We ran mBEEF on YCu3P (P4mm) and found that its theoretical band gap is 0.00 eV.